moncheite (PtTe2), substitutional bismuth impurity at the tellurium site (Bi_Te), 1/18 substitution by DFT (PBE) (remark: doubtful: the average over energy may be far from the value at the Fermi level itself, and can even change the other way) => average DOS within approximately ±0.4 eV of the Fermi level 0.356 states/eV per atom